Relaxed structures from a DFT study of a Si vacancy near the interface of SiO2 on 4H-SiC(11-20)

They can include metastable forms and reference structures, such as a clean host or a free molecule. Learned potentials proposed many of the starting structures, and made any amorphous part.

A periodic cell (C80H4O57Si105, net moment 4 μB), relaxed in r2SCAN:
246
Lattice="10.6618 0 0 0 10.0772 0 0.455 0.5969 26.1351" pbc="T T T"
C 8.1 2.12 0.515
Si 2.801 0.162 0.615
C 2.82 2.084 0.58
C 6.415 9.525 0.608
Si 8.116 0.218 0.706
Si 4.568 5.194 0.711
C 4.549 7.084 0.654
C 10.047 7.228 0.734
Si 6.34 7.63 0.654
Si 1.016 2.64 0.763
Si 6.327 2.73 0.759
C 0.93 4.536 0.77
C 6.333 4.602 0.803
Si 9.918 5.359 0.775
C 1.083 9.52 0.75
Si 1.172 7.676 0.882
Si 9.017 2.736 2.13
Si 0.123 0.178 2.218
Si 5.445 0.156 2.154
C 5.458 2.044 2.249
Si 3.694 2.675 2.179
C 3.681 4.558 2.231
C 7.267 7.114 2.212
Si 3.716 7.719 2.245
Si 9.043 7.778 2.226
C 3.671 9.623 2.189
C 9.011 9.665 2.222
C 0.116 2.062 2.256
C 9.024 4.627 2.259
Si 1.908 5.168 2.28
Si 7.246 5.23 2.295
C 1.979 7.039 2.365
Si 2.798 0.173 3.743
C 2.791 2.065 3.734
C 8.13 2.094 3.714
C 6.354 9.622 3.717
Si 8.124 0.201 3.752
Si 1.009 2.686 3.789
Si 6.348 2.688 3.774
C 1.014 4.568 3.81
C 6.345 4.578 3.799
Si 4.574 5.205 3.774
Si 9.908 5.219 3.797
C 4.609 7.105 3.769
C 9.912 7.121 3.777
Si 1.033 7.725 3.818
Si 6.376 7.738 3.756
C 1.024 9.615 3.759
Si 0.13 0.174 5.304
Si 5.462 0.172 5.278
C 0.125 2.065 5.321
C 5.461 2.065 5.308
Si 3.682 2.688 5.288
Si 9.014 2.699 5.287
C 3.684 4.579 5.31
C 9.016 4.586 5.322
Si 1.91 5.208 5.332
Si 7.241 5.214 5.319
C 1.919 7.104 5.343
C 7.251 7.11 5.3
Si 3.697 7.729 5.304
Si 9.021 7.74 5.31
C 3.686 9.618 5.288
C 9.01 9.631 5.295
Si 2.795 0.172 6.834
Si 8.126 0.178 6.838
C 2.791 2.066 6.83
C 8.125 2.073 6.836
Si 6.346 2.692 6.85
C 6.352 4.581 6.844
Si 4.577 5.21 6.849
C 4.583 7.105 6.838
C 9.91 7.113 6.849
Si 6.358 7.731 6.834
C 1.017 9.622 6.847
C 6.35 9.618 6.824
Si 1.014 2.691 6.86
C 1.016 4.58 6.864
Si 9.906 5.216 6.854
Si 1.025 7.733 6.865
C 5.452 2.057 8.381
C 10.786 2.071 8.407
Si 3.678 2.689 8.374
Si 9.01 2.696 8.388
C 3.676 4.578 8.379
C 9.022 4.585 8.388
Si 1.91 5.213 8.395
Si 7.254 5.221 8.383
C 1.916 7.108 8.396
C 7.25 7.109 8.372
Si 3.69 7.727 8.373
Si 9.023 7.737 8.386
C 3.68 9.614 8.374
C 9.012 9.624 8.38
Si 5.454 10.247 8.368
Si 10.79 10.254 8.392
C 6.25 4.505 9.752
C 2.788 2.061 9.908
C 8.118 2.065 9.927
Si 6.342 2.672 9.942
C 1.041 4.582 9.94
Si 4.564 5.214 9.932
Si 9.918 5.222 9.912
C 4.581 7.102 9.903
C 9.925 7.11 9.918
Si 1.034 7.733 9.933
Si 6.354 7.729 9.898
C 1.014 9.624 9.933
C 6.338 9.629 9.912
Si 2.792 10.245 9.919
Si 8.122 10.247 9.921
Si 1.013 2.695 9.954
Si 3.668 2.682 11.443
C 7.282 7.335 11.442
Si 3.702 7.715 11.437
C 5.44 2.062 11.486
C 10.781 2.077 11.52
Si 8.991 2.681 11.471
C 9.247 4.51 11.466
C 3.691 4.564 11.471
Si 1.924 5.213 11.489
C 1.926 7.107 11.468
Si 9.074 7.735 11.466
C 3.675 9.604 11.463
C 9.016 9.634 11.46
Si 5.441 10.247 11.463
Si 10.792 10.26 11.482
C 2.738 2.039 12.93
C 4.645 7.033 12.91
C 8.08 2.043 13.006
Si 6.322 2.664 13.046
Si 4.578 5.16 13.018
Si 9.956 5.24 13.002
C 9.956 7.118 13.02
Si 1.075 7.746 13.025
Si 6.375 7.736 12.98
C 1.001 9.622 13.023
C 6.298 9.641 13.011
Si 2.767 10.236 13.001
Si 8.083 10.224 12.997
Si 1.017 2.73 13.075
C 1.095 4.627 13.078
C 6.261 4.475 13.248
Si 3.856 7.677 14.414
Si 3.553 2.603 14.462
Si 8.968 2.736 14.452
C 9.034 4.615 14.499
Si 7.285 5.298 14.542
C 2.072 7.211 14.549
C 7.258 7.155 14.52
Si 9.016 7.704 14.543
C 3.72 9.522 14.497
C 8.985 9.558 14.48
Si 10.694 10.221 14.524
C 5.336 2.029 14.614
C 10.714 2.04 14.597
C 3.71 4.502 14.627
Si 1.989 5.331 14.632
Si 5.449 10.215 14.61
H 8.492 9.939 15.382
H 2.853 2.089 15.655
O 4.753 7.257 15.752
O 3.056 9.484 15.82
O 5.493 2.704 15.892
O 6.45 5.029 15.939
O 0.953 5.066 15.857
Si 10.007 5.317 15.94
O 9.694 6.929 15.873
O 0.558 9.472 15.88
O 6.198 9.454 15.861
O 8.44 2.339 15.972
O 0.327 2.436 16.006
Si 4.997 4.298 16.015
Si 6.293 7.806 15.994
Si 1.78 8.412 15.975
Si 9.67 2.803 16.956
O 9.588 4.423 17.24
O 4.341 4.61 17.447
O 6.939 7.474 17.449
O 1.657 7.607 17.359
O 9.665 2.054 18.352
Si 7.165 8.119 18.932
Si 4.55 4.27 19.003
Si 1.733 7.786 18.96
O 8.611 8.866 18.98
O 3.314 8.018 19.224
O 5.859 9.057 19.154
O 4.009 2.796 19.295
O 6.119 4.319 19.366
O 0.636 8.915 19.365
O 3.696 10.417 19.628
O 1.397 6.465 19.844
Si 9.307 2.103 19.924
O 3.743 5.303 19.92
Si 4.407 9.015 19.861
Si 9.837 9.201 20.01
Si 3.296 1.735 20.25
O 1.707 1.995 20.247
O 7.755 2.438 20.168
O 7.194 7.081 20.164
O 9.687 0.653 20.48
O 10.16 3.201 20.74
Si 6.871 3.689 20.656
Si 2.459 5.697 20.81
Si 0.984 2.973 21.313
O 7.741 4.855 21.339
O 1.735 4.398 21.419
O 9.724 8.384 21.39
O 4.603 8.639 21.42
Si 7.175 6.339 21.602
O 3.71 1.774 21.809
O 5.795 3.245 21.753
O 3.013 6.611 22.033
O 5.655 6.343 22.174
Si 4.411 7.359 22.391
Si 4.995 2.202 22.669
O 8.109 6.991 22.749
O 1.007 2.287 22.79
Si 8.988 8.344 22.821
O 5.902 0.919 22.978
O 7.993 9.574 23.127
Si 7.194 0.66 23.916
O 8.078 2.026 23.921
O 4.417 7.89 23.912
O 4.535 2.894 24.042
O 10.041 3.774 24.044
O 10.135 8.276 23.966
Si 0.856 3.128 24.161
O 2.223 4.016 24.335
O 7.591 4.562 24.427
Si 8.643 3.304 24.739
Si 3.637 3.667 25.12
Si 3.962 8.354 25.378
Si 10.303 8.982 25.402
O 6.474 10.473 25.374
O 4.314 5.098 25.525
Si 7.765 5.798 25.494
O 7.446 7.423 25.458
O 0.969 9.957 25.522
O 3.871 9.993 25.476
O 9.149 10.117 25.52
O 0.756 2.451 25.634
H 6.013 2.884 25.732
O 9.375 5.656 25.672
O 2.473 7.746 25.7
H 1.912 5.53 26.034

A periodic cell (C80H4O57Si105, charge +2), relaxed in r2SCAN:
246
Lattice="10.6618 0 0 0 10.0772 0 0.455 0.5969 26.1351" pbc="T T T"
C 8.106 2.118 0.526
Si 2.805 0.162 0.611
C 2.826 2.083 0.586
C 6.419 9.524 0.609
Si 8.12 0.217 0.705
Si 4.574 5.193 0.715
C 4.552 7.082 0.656
C 10.051 7.225 0.741
Si 6.343 7.629 0.655
Si 1.022 2.637 0.759
Si 6.333 2.729 0.768
C 0.934 4.534 0.782
C 6.339 4.6 0.825
Si 9.924 5.357 0.785
C 1.088 9.518 0.753
Si 1.176 7.673 0.879
Si 9.023 2.733 2.13
Si 0.125 0.176 2.214
Si 5.448 0.156 2.153
Si 3.7 2.673 2.178
C 3.687 4.556 2.245
C 7.269 7.113 2.224
Si 3.719 7.717 2.239
Si 9.046 7.776 2.225
C 3.675 9.621 2.194
C 9.013 9.662 2.23
C 5.464 2.044 2.266
C 0.121 2.059 2.261
C 9.028 4.624 2.281
Si 1.913 5.167 2.283
Si 7.251 5.229 2.312
C 1.983 7.037 2.371
Si 2.801 0.171 3.737
C 2.797 2.063 3.745
C 8.136 2.092 3.729
C 6.357 9.621 3.729
Si 8.127 0.199 3.75
Si 1.015 2.682 3.785
Si 6.354 2.687 3.784
C 1.018 4.564 3.825
C 6.352 4.577 3.836
Si 4.58 5.204 3.778
Si 9.913 5.217 3.81
C 4.611 7.103 3.776
C 9.914 7.117 3.789
Si 1.035 7.723 3.813
Si 6.377 7.737 3.755
C 1.028 9.612 3.764
Si 0.134 0.168 5.296
Si 5.463 0.174 5.277
C 0.131 2.059 5.329
C 5.468 2.068 5.333
Si 3.688 2.686 5.286
Si 9.02 2.692 5.288
C 3.693 4.576 5.33
Si 1.917 5.206 5.332
C 7.251 7.109 5.316
Si 3.698 7.728 5.295
Si 9.021 7.737 5.307
C 3.689 9.616 5.293
C 9.014 9.626 5.304
C 9.02 4.58 5.36
Si 7.245 5.215 5.354
C 1.921 7.1 5.351
Si 2.799 0.169 6.824
Si 8.126 0.172 6.829
C 2.802 2.063 6.841
C 8.129 2.066 6.848
C 4.582 7.104 6.845
Si 6.352 7.737 6.827
C 6.348 9.625 6.84
Si 1.022 2.68 6.853
Si 6.355 2.692 6.864
C 1.026 4.57 6.885
C 6.362 4.582 6.926
Si 4.586 5.212 6.852
Si 9.918 5.213 6.875
C 9.911 7.104 6.862
Si 1.027 7.728 6.857
C 1.02 9.614 6.851
C 5.477 2.087 8.431
C 10.787 2.056 8.408
Si 3.686 2.677 8.373
Si 9.017 2.676 8.376
C 3.709 4.567 8.403
Si 1.923 5.205 8.394
Si 7.253 5.242 8.449
C 1.91 7.096 8.403
C 7.248 7.115 8.376
Si 3.684 7.731 8.358
Si 9.017 7.725 8.373
C 3.683 9.617 8.379
C 9.011 9.615 8.387
Si 5.462 10.248 8.379
Si 10.79 10.239 8.378
C 9.012 4.562 8.462
C 2.786 2.044 9.903
C 8.118 2.079 9.934
Si 1.022 2.661 9.934
Si 4.545 5.228 9.936
Si 9.971 5.192 9.93
C 4.566 7.099 9.895
C 9.904 7.066 9.929
Si 1.032 7.714 9.932
Si 6.341 7.697 9.885
C 1.001 9.602 9.931
C 6.343 9.591 9.931
Si 2.785 10.23 9.911
Si 8.112 10.216 9.913
Si 6.341 2.711 9.988
C 1.047 4.55 9.953
C 6.427 4.671 10.13
Si 3.654 2.659 11.43
C 6.804 5.343 11.425
C 7.166 6.85 11.426
Si 9.003 7.637 11.447
Si 3.693 7.717 11.427
C 5.429 2.047 11.482
C 10.784 2.052 11.513
Si 9.031 2.569 11.454
C 3.696 4.548 11.454
Si 1.943 5.197 11.469
C 1.927 7.086 11.458
C 3.667 9.596 11.457
C 8.966 9.55 11.45
Si 5.431 10.232 11.451
Si 10.769 10.196 11.471
C 6.453 4.68 12.744
C 2.733 2.017 12.91
Si 10.019 5.205 12.926
C 4.619 7.036 12.907
C 8.079 2.053 12.961
Si 6.333 2.725 12.971
C 1.109 4.593 13.029
Si 4.567 5.178 12.975
C 9.939 7.074 12.969
Si 1.077 7.725 13.006
Si 6.357 7.702 12.96
C 0.987 9.598 13.009
C 6.301 9.597 12.966
Si 2.758 10.217 12.994
Si 8.069 10.192 12.978
Si 1.026 2.696 13.075
Si 7.312 5.329 14.348
Si 3.577 2.578 14.429
Si 8.971 2.712 14.42
C 9.036 4.587 14.362
Si 3.847 7.682 14.42
C 5.38 2.06 14.531
C 2.064 7.196 14.534
C 7.26 7.164 14.485
Si 9.014 7.689 14.511
C 3.715 9.524 14.491
C 8.986 9.546 14.453
Si 10.695 10.202 14.519
C 10.712 2.021 14.584
C 3.748 4.481 14.564
Si 2.006 5.32 14.598
Si 5.454 10.216 14.569
H 8.493 9.896 15.369
H 2.874 2.067 15.619
O 6.453 4.885 15.641
O 4.771 7.245 15.729
O 0.952 5.01 15.791
O 9.706 6.9 15.806
O 3.058 9.458 15.815
O 6.209 9.46 15.817
O 8.413 2.332 15.918
O 5.421 2.636 15.883
Si 10.012 5.294 15.864
O 0.553 9.45 15.864
O 0.298 2.409 15.992
Si 5.005 4.249 15.975
Si 6.3 7.815 15.988
Si 1.775 8.39 15.987
Si 9.629 2.785 16.935
O 9.532 4.417 17.135
O 1.647 7.565 17.346
O 4.451 4.643 17.41
O 6.969 7.449 17.409
O 9.608 2.074 18.335
Si 7.182 8.087 18.921
Si 4.582 4.291 18.993
Si 1.73 7.78 18.958
O 8.616 8.851 18.954
O 5.864 9.006 19.107
O 3.3 8.069 19.186
O 3.952 2.853 19.259
O 0.624 8.903 19.328
O 6.147 4.285 19.361
O 3.797 10.461 19.585
O 1.415 6.456 19.836
Si 4.423 9.023 19.84
Si 9.31 2.103 19.932
O 3.788 5.371 19.863
Si 9.836 9.192 19.996
O 7.22 7.046 20.141
Si 3.313 1.745 20.226
O 1.713 1.938 20.238
O 7.763 2.421 20.207
O 9.703 0.648 20.447
O 10.194 3.202 20.707
Si 6.882 3.68 20.678
Si 2.497 5.691 20.786
Si 1.015 2.952 21.29
O 7.756 4.846 21.349
O 1.809 4.357 21.357
O 9.726 8.388 21.381
O 4.603 8.637 21.395
Si 7.192 6.333 21.6
O 3.72 1.784 21.786
O 5.789 3.259 21.764
O 3.033 6.598 22.018
O 5.67 6.352 22.161
Si 4.422 7.362 22.378
Si 4.994 2.2 22.668
O 8.122 6.992 22.744
O 1.016 2.299 22.781
Si 8.996 8.347 22.817
O 5.903 0.918 22.975
O 8.001 9.575 23.128
Si 7.193 0.657 23.913
O 8.076 2.023 23.931
O 4.419 7.894 23.901
O 4.53 2.88 24.047
O 10.042 3.773 24.047
O 10.143 8.275 23.964
Si 0.86 3.131 24.156
O 2.223 4.023 24.343
O 7.588 4.559 24.443
Si 8.645 3.302 24.739
Si 3.639 3.667 25.117
Si 3.966 8.351 25.368
Si 10.308 8.979 25.399
O 6.477 10.466 25.377
O 4.323 5.092 25.535
Si 7.771 5.794 25.506
O 7.454 7.418 25.469
O 0.978 9.95 25.527
O 3.876 9.99 25.48
O 9.158 10.115 25.528
O 0.762 2.45 25.633
H 6.01 2.879 25.749
O 9.378 5.644 25.692
O 2.48 7.739 25.705
H 1.913 5.53 26.045

A periodic cell (C80H4O57Si105, charge +1, net moment 1 μB), relaxed in r2SCAN:
246
Lattice="10.6618 0 0 0 10.0772 0 0.455 0.5969 26.1351" pbc="T T T"
C 8.104 2.12 0.527
Si 2.804 0.162 0.615
C 2.823 2.084 0.587
C 6.418 9.525 0.613
Si 8.119 0.217 0.71
Si 4.572 5.193 0.72
C 4.551 7.082 0.657
C 10.048 7.226 0.741
Si 6.342 7.629 0.66
Si 1.019 2.638 0.764
Si 6.331 2.729 0.772
C 0.932 4.534 0.783
C 6.337 4.601 0.826
Si 9.921 5.357 0.79
C 1.086 9.518 0.754
Si 1.174 7.674 0.883
Si 9.021 2.734 2.137
Si 0.124 0.176 2.219
Si 5.447 0.156 2.159
Si 3.697 2.674 2.183
C 3.685 4.557 2.245
C 7.268 7.113 2.225
Si 3.717 7.718 2.244
Si 9.044 7.776 2.231
C 3.674 9.622 2.195
C 9.012 9.663 2.231
C 5.462 2.044 2.265
C 0.119 2.06 2.262
C 9.026 4.625 2.282
Si 1.911 5.167 2.288
Si 7.248 5.229 2.317
C 1.981 7.037 2.372
Si 2.8 0.172 3.743
C 2.795 2.064 3.744
C 8.134 2.093 3.729
C 6.355 9.622 3.729
Si 8.126 0.199 3.756
Si 1.013 2.683 3.79
Si 6.352 2.688 3.788
C 1.016 4.565 3.825
C 6.351 4.578 3.835
Si 4.578 5.204 3.784
Si 9.91 5.217 3.817
C 4.609 7.104 3.776
C 9.913 7.118 3.789
Si 1.034 7.723 3.819
Si 6.376 7.737 3.763
C 1.026 9.613 3.764
Si 0.132 0.169 5.303
Si 5.463 0.174 5.284
C 0.129 2.06 5.328
C 5.466 2.068 5.33
Si 3.687 2.688 5.291
Si 9.018 2.695 5.295
C 3.69 4.578 5.327
Si 1.914 5.206 5.338
C 7.249 7.11 5.317
Si 3.697 7.728 5.303
Si 9.019 7.736 5.314
C 3.688 9.617 5.293
C 9.012 9.627 5.304
C 9.017 4.582 5.361
Si 7.241 5.215 5.361
C 1.919 7.101 5.35
Si 2.798 0.17 6.83
Si 8.125 0.173 6.837
C 2.8 2.064 6.838
C 8.128 2.068 6.847
C 4.581 7.105 6.844
Si 6.353 7.734 6.841
C 6.348 9.625 6.84
Si 1.021 2.683 6.858
Si 6.353 2.696 6.868
C 1.021 4.572 6.881
C 6.36 4.584 6.92
Si 4.582 5.211 6.86
Si 9.914 5.213 6.885
C 9.909 7.105 6.862
Si 1.025 7.728 6.864
C 1.019 9.615 6.85
C 5.474 2.091 8.425
C 10.789 2.058 8.406
Si 3.686 2.687 8.375
Si 9.018 2.682 8.382
C 3.693 4.573 8.397
Si 1.921 5.206 8.396
C 1.91 7.099 8.4
C 7.245 7.112 8.383
Si 3.686 7.73 8.367
Si 9.013 7.721 8.383
C 3.683 9.619 8.377
C 9.011 9.615 8.387
Si 10.789 10.241 8.383
Si 5.462 10.255 8.384
C 9.017 4.566 8.461
Si 7.245 5.229 8.466
C 2.79 2.048 9.901
C 8.123 2.084 9.932
Si 1.027 2.668 9.936
Si 4.571 5.218 9.932
C 4.567 7.102 9.893
C 9.911 7.068 9.928
Si 1.03 7.715 9.933
Si 6.34 7.703 9.908
C 1.003 9.606 9.929
C 6.342 9.604 9.926
Si 2.787 10.235 9.913
Si 8.112 10.224 9.917
Si 6.347 2.738 9.979
C 1.047 4.554 9.95
Si 9.967 5.189 9.951
C 6.389 4.667 10.089
Si 3.663 2.673 11.429
C 6.835 5.344 11.427
C 7.187 6.897 11.425
Si 8.992 7.637 11.445
Si 3.695 7.717 11.424
C 8.973 9.559 11.447
Si 5.434 10.248 11.449
C 5.437 2.061 11.479
C 10.789 2.057 11.51
Si 9.036 2.589 11.452
C 3.692 4.555 11.451
Si 1.951 5.2 11.468
C 1.927 7.091 11.455
C 3.67 9.602 11.453
Si 10.768 10.204 11.47
C 6.416 4.672 12.782
C 2.739 2.022 12.908
Si 10.016 5.204 12.906
C 4.62 7.041 12.899
Si 6.356 7.71 12.933
C 8.084 2.057 12.956
Si 6.339 2.748 12.976
C 1.11 4.598 13.028
Si 4.588 5.172 12.973
C 9.946 7.077 12.964
Si 1.075 7.727 13.001
C 0.99 9.602 13.007
C 6.301 9.612 12.966
Si 2.762 10.223 12.99
Si 8.071 10.2 12.97
Si 1.033 2.703 13.071
Si 7.298 5.317 14.338
Si 3.579 2.587 14.428
Si 8.974 2.719 14.41
C 9.038 4.592 14.358
Si 3.852 7.683 14.406
C 8.987 9.546 14.445
C 5.382 2.066 14.533
C 2.067 7.2 14.53
C 7.257 7.162 14.469
Si 9.009 7.686 14.495
C 3.718 9.527 14.487
Si 10.694 10.204 14.512
C 10.714 2.023 14.58
C 3.734 4.487 14.571
Si 2.007 5.32 14.595
Si 5.457 10.225 14.563
H 8.492 9.895 15.36
H 2.879 2.059 15.613
O 6.455 4.91 15.665
O 4.768 7.251 15.725
O 0.949 5.023 15.792
Si 10.007 5.301 15.848
O 9.697 6.906 15.804
O 3.056 9.466 15.811
O 6.21 9.462 15.813
O 8.416 2.337 15.913
O 5.423 2.652 15.885
O 0.553 9.454 15.862
O 0.302 2.413 15.992
Si 5.002 4.265 15.964
Si 6.303 7.814 15.964
Si 1.777 8.396 15.971
Si 9.632 2.797 16.922
O 9.534 4.426 17.131
O 1.652 7.579 17.342
O 4.449 4.649 17.411
O 6.961 7.46 17.404
O 9.608 2.09 18.33
Si 1.732 7.783 18.947
Si 7.179 8.093 18.907
Si 4.585 4.294 18.983
O 8.616 8.856 18.956
O 5.867 9.018 19.117
O 3.303 8.064 19.196
O 3.964 2.851 19.261
O 0.629 8.905 19.334
O 6.147 4.291 19.366
O 3.785 10.459 19.59
O 1.417 6.459 19.829
Si 4.423 9.026 19.84
Si 9.311 2.111 19.921
O 3.789 5.364 19.868
Si 9.838 9.198 19.991
O 7.217 7.051 20.133
Si 3.315 1.75 20.225
O 1.716 1.951 20.239
O 7.766 2.426 20.214
O 9.707 0.656 20.439
O 10.193 3.207 20.708
Si 6.883 3.685 20.679
Si 2.497 5.697 20.78
Si 1.014 2.962 21.29
O 7.756 4.855 21.348
O 1.803 4.369 21.362
O 9.728 8.401 21.382
O 4.603 8.646 21.399
Si 7.19 6.342 21.591
O 3.724 1.789 21.785
O 5.795 3.264 21.771
O 3.032 6.606 22.014
O 5.669 6.36 22.157
Si 4.421 7.368 22.377
Si 4.995 2.206 22.671
O 8.119 7.002 22.736
O 1.017 2.306 22.78
Si 8.995 8.354 22.815
O 5.902 0.923 22.98
O 7.999 9.582 23.129
Si 7.192 0.662 23.918
O 8.076 2.028 23.933
O 4.415 7.895 23.902
O 4.526 2.884 24.047
O 10.041 3.775 24.048
O 10.139 8.279 23.965
Si 0.859 3.135 24.158
O 2.223 4.027 24.342
O 7.589 4.563 24.443
Si 8.645 3.306 24.745
Si 3.637 3.668 25.123
Si 3.964 8.352 25.372
Si 10.305 8.98 25.403
O 6.476 10.469 25.379
O 4.322 5.094 25.535
Si 7.769 5.795 25.512
O 7.453 7.419 25.47
O 0.973 9.953 25.527
O 3.873 9.991 25.48
O 9.154 10.116 25.528
O 0.761 2.453 25.633
H 6.011 2.883 25.748
O 9.377 5.645 25.694
O 2.477 7.742 25.704
H 1.911 5.531 26.047

A periodic cell (C80H4O57Si105, net moment 2 μB), relaxed in r2SCAN:
246
Lattice="10.6618 0 0 0 10.0772 0 0.455 0.5969 26.1351" pbc="T T T"
C 8.102 2.123 0.519
Si 2.803 0.165 0.619
C 2.822 2.087 0.586
C 6.417 9.529 0.611
Si 8.119 0.221 0.708
Si 4.571 5.197 0.718
C 4.55 7.087 0.656
C 10.048 7.231 0.735
Si 6.341 7.633 0.657
Si 1.018 2.643 0.768
Si 6.329 2.734 0.767
C 0.933 4.54 0.775
C 6.336 4.606 0.814
Si 9.92 5.362 0.779
C 1.084 9.523 0.752
Si 1.173 7.679 0.885
Si 9.02 2.739 2.133
Si 0.125 0.181 2.221
Si 5.447 0.16 2.159
Si 3.696 2.678 2.186
C 3.685 4.562 2.24
C 7.269 7.118 2.216
Si 3.718 7.722 2.248
Si 9.046 7.781 2.228
C 3.673 9.626 2.193
C 9.013 9.668 2.224
C 5.461 2.049 2.257
C 0.118 2.066 2.261
C 9.027 4.63 2.264
Si 1.912 5.172 2.286
Si 7.249 5.234 2.306
C 1.982 7.043 2.368
Si 2.8 0.177 3.747
C 2.793 2.069 3.741
C 8.133 2.098 3.717
C 6.356 9.627 3.722
Si 8.127 0.205 3.754
Si 1.012 2.69 3.794
Si 6.35 2.692 3.784
C 1.019 4.572 3.817
C 6.351 4.582 3.814
Si 4.579 5.209 3.784
Si 9.912 5.223 3.801
C 4.612 7.109 3.773
C 9.915 7.125 3.778
Si 1.036 7.729 3.821
Si 6.379 7.742 3.76
C 1.026 9.619 3.762
Si 0.133 0.178 5.307
Si 5.462 0.178 5.284
C 0.128 2.069 5.325
C 5.462 2.071 5.318
Si 3.684 2.693 5.296
Si 9.016 2.703 5.289
C 3.692 4.583 5.323
C 9.023 4.59 5.327
Si 1.918 5.212 5.339
Si 7.246 5.219 5.338
C 1.924 7.108 5.345
C 7.254 7.116 5.304
Si 3.7 7.733 5.308
Si 9.025 7.744 5.311
C 3.687 9.622 5.292
C 9.013 9.635 5.296
Si 2.799 0.176 6.839
Si 8.124 0.184 6.836
C 2.797 2.071 6.839
C 8.12 2.077 6.831
C 4.587 7.108 6.842
C 9.919 7.116 6.847
Si 6.359 7.74 6.836
C 1.02 9.624 6.85
C 6.347 9.631 6.832
Si 1.018 2.694 6.865
Si 6.346 2.698 6.861
C 1.037 4.583 6.877
C 6.356 4.584 6.875
Si 4.585 5.213 6.865
Si 9.921 5.219 6.855
Si 1.033 7.735 6.868
C 5.463 2.095 8.417
C 10.774 2.071 8.4
Si 3.677 2.691 8.39
Si 9.003 2.698 8.378
C 3.723 4.579 8.421
C 9.027 4.586 8.375
Si 1.929 5.213 8.419
Si 7.264 5.226 8.397
C 1.925 7.111 8.4
C 7.257 7.112 8.359
Si 3.7 7.728 8.379
Si 9.027 7.744 8.378
C 3.685 9.619 8.379
C 9.008 9.63 8.376
Si 5.462 10.257 8.388
Si 10.784 10.256 8.388
C 2.75 2.043 9.901
C 8.1 2.068 9.915
C 1.014 4.579 9.946
Si 9.901 5.231 9.902
C 4.595 7.094 9.902
C 9.932 7.119 9.906
Si 1.036 7.736 9.932
Si 6.374 7.702 9.899
C 0.995 9.628 9.936
C 6.345 9.596 9.919
Si 2.777 10.229 9.92
Si 8.108 10.252 9.913
Si 0.978 2.693 9.951
Si 6.353 2.729 9.976
Si 4.632 5.211 9.976
C 6.488 4.669 10.058
C 7.46 5.365 11.099
Si 3.626 2.653 11.424
C 8.847 4.682 11.391
C 7.321 6.912 11.366
Si 3.718 7.661 11.444
Si 9.044 7.724 11.443
Si 5.429 10.22 11.449
C 5.397 2.037 11.462
C 10.695 2.113 11.513
Si 8.905 2.757 11.455
C 3.684 4.528 11.463
Si 1.918 5.2 11.483
C 1.928 7.092 11.461
C 3.668 9.566 11.458
C 8.967 9.624 11.457
Si 10.742 10.27 11.473
C 2.688 2.015 12.914
Si 9.858 5.257 12.942
C 4.694 6.89 12.905
Si 6.407 7.616 12.93
C 7.953 2.137 12.99
Si 6.13 2.763 13.043
C 1.015 4.617 13.027
Si 4.663 4.943 13.033
C 9.931 7.13 13.002
Si 1.059 7.736 13.005
C 0.97 9.616 13
C 6.295 9.555 12.96
Si 2.742 10.206 12.978
Si 8.026 10.252 12.98
Si 0.964 2.724 13.055
Si 8.902 2.751 14.435
Si 3.868 7.599 14.382
C 3.711 9.459 14.443
Si 3.487 2.542 14.473
C 8.996 4.623 14.475
C 2.066 7.177 14.516
C 7.257 7.159 14.533
Si 9.006 7.72 14.532
C 8.952 9.584 14.461
Si 10.671 10.22 14.504
C 5.273 1.992 14.592
C 10.655 2.04 14.574
C 3.679 4.439 14.622
Si 1.956 5.304 14.585
Si 7.246 5.311 14.578
Si 5.428 10.173 14.556
H 8.473 9.957 15.374
H 2.768 2.021 15.65
O 4.745 7.228 15.747
O 0.933 5.042 15.823
O 9.706 6.941 15.848
O 3.064 9.431 15.775
O 0.557 9.452 15.841
O 6.166 9.453 15.839
O 5.438 2.649 15.897
O 6.396 4.984 15.945
Si 9.993 5.325 15.909
Si 1.775 8.382 15.941
O 8.385 2.362 15.961
O 10.932 2.43 15.985
Si 4.947 4.237 16.022
Si 6.269 7.812 15.988
Si 9.623 2.818 16.937
O 9.557 4.441 17.21
O 1.648 7.594 17.336
O 6.92 7.479 17.441
O 4.303 4.572 17.453
O 9.625 2.08 18.339
Si 1.724 7.776 18.937
Si 7.148 8.12 18.926
Si 4.536 4.252 19.011
O 8.597 8.862 18.973
O 5.843 9.062 19.147
O 3.308 8.004 19.204
O 4.021 2.772 19.314
O 0.625 8.904 19.343
O 6.106 4.317 19.365
O 3.657 10.399 19.636
O 1.389 6.46 19.831
Si 9.29 2.107 19.916
O 3.726 5.284 19.925
Si 4.39 9.006 19.853
Si 9.83 9.198 19.995
O 7.739 2.434 20.18
O 7.176 7.083 20.159
Si 3.285 1.723 20.264
O 1.7 2.005 20.253
O 9.686 0.654 20.451
O 10.146 3.199 20.737
Si 6.856 3.69 20.659
Si 2.443 5.696 20.808
Si 0.969 2.979 21.316
O 7.729 4.858 21.336
O 1.709 4.408 21.428
O 9.723 8.393 21.384
O 4.591 8.631 21.41
Si 7.164 6.343 21.598
O 3.704 1.757 21.822
O 5.778 3.251 21.758
O 3.002 6.612 22.028
O 5.646 6.343 22.176
Si 4.4 7.358 22.389
Si 4.99 2.199 22.675
O 8.104 6.999 22.739
O 0.998 2.291 22.793
Si 8.987 8.349 22.816
O 5.905 0.922 22.981
O 7.996 9.58 23.127
Si 7.196 0.664 23.919
O 8.079 2.031 23.926
O 4.408 7.893 23.91
O 4.534 2.89 24.049
O 10.133 8.278 23.964
O 10.042 3.781 24.051
Si 0.856 3.132 24.166
O 2.225 4.017 24.339
O 7.59 4.566 24.434
Si 8.643 3.309 24.744
Si 3.638 3.668 25.126
Si 3.962 8.356 25.379
Si 10.303 8.984 25.401
O 6.476 10.476 25.377
O 4.318 5.097 25.532
Si 7.767 5.801 25.502
O 7.447 7.425 25.461
O 0.97 9.96 25.524
O 3.872 9.995 25.48
O 9.15 10.12 25.522
O 0.757 2.455 25.639
H 6.013 2.889 25.74
O 9.377 5.659 25.678
O 2.473 7.748 25.703
H 1.915 5.534 26.04
